Simulation summary

1. Pb2(OH)2BrCl in Cm: r2SCAN nearest-neighbour O–H distance 0.97 Å, nearest-neighbour Pb–O distance 2.38 Å, nearest-neighbour H–Cl distance 2.74 Å, nearest-neighbour H–Br distance 2.78 Å
2. LiRh2Be2 in P4/mbm: r2SCAN closest Be–Be contact distance 2.17 Å, nearest-neighbour Rh–Be distance 2.29 Å, nearest-neighbour Li–Be distance 2.40 Å
3. Sc3Zr2N4 in R-3m: r2SCAN nearest-neighbour Sc–N distance 2.21 Å, nearest-neighbour Zr–N distance 2.29 Å
4. La2Ni3RuSn4 in P-4m2: r2SCAN nearest-neighbour Ni–Sn distance 2.54 Å, nearest-neighbour Ru–Sn distance 2.61 Å, nearest-neighbour La–Sn distance 3.36 Å
5. MgHgS2 in Pna21: r2SCAN nearest-neighbour Mg–S distance 2.44 Å, nearest-neighbour Hg–S distance 2.57 Å
6. KRhGeO4 in Imma: r2SCAN nearest-neighbour Ge–O distance 1.90 Å, nearest-neighbour Rh–O distance 2.10 Å, nearest-neighbour K–O distance 2.32 Å
7. Sr3GaAlSi2 in Imm2: r2SCAN nearest-neighbour Ga–Al distance 2.49 Å, nearest-neighbour Ga–Si distance 2.50 Å, nearest-neighbour Al–Si distance 2.51 Å, nearest-neighbour Sr–Ga distance 3.29 Å, nearest-neighbour Sr–Si distance 3.30 Å
8. HfFe4As2 in P42/mnm: r2SCAN nearest-neighbour Fe–As distance 2.38 Å, nearest-neighbour Hf–As distance 2.85 Å